| compound | space group | theory | formation energy referenced to the P21 phases of PbGe5 and SiGe5 [meV per atom] |
|---|---|---|---|
| PbSiGe10 | P1 | vdW-DF | 18.77 |